First-principles data

tetragonal Yb2Eu2Bi2O (I4/mmm), +4.5% equibiaxial strain in (001), other strain components zero | GGA-PBEsol | mean distance to the nearest neighbour: 2.739 Å | shortest distance from Bi to its first shell of neighbours: 3.308 Å | longest distance from Bi to its first shell of neighbours: 3.466 Å
monoclinic FeMnSe3 (P2_1/m) | PET-OMat-S (machine-learned potential) | shear modulus (Hill average): 27.60 GPa | Young's modulus (Hill average): 69.09 GPa | Poisson's ratio (Hill average): 0.252 | longitudinal speed of sound in a polycrystal: 3.666 km/s | transverse speed of sound in a polycrystal: 2.112 km/s | elastic Debye temperature: 263.2 K
hexagonal Lu3RuGa2Zn3 (P-62m) | GGA-PBEsol | volume: 18.1 Å³ per atom
orthorhombic Ca4AuCu3 (Pmm2) | PET-OMat-S (machine-learned potential) | formation energy: -0.33 eV per atom
trigonal VTiMoS6 (P3m1) | HSE06+D3(BJ) | net magnetic moment: 0.11 μB per atom
Ba2Ag4Sn3Bi (P-4m2) | r²SCAN | lattice constant a: 4.869 Å | lattice constant c: 11.61 Å | density: 7.669 g/cm³ | mean distance to the nearest neighbour: 2.993 Å
beta1-K2UF6 | GGA-PBEsol | largest spin moment on one atom: 1.671 μB
monoclinic Co2Pt2Ni3 (C2/m) | DFT-LDA | density of states within about 0.2 eV of the Fermi level: 1.168 states/eV per atom | spin polarisation near the Fermi level: -58.16 % | largest spin moment on one atom: 1.698 μB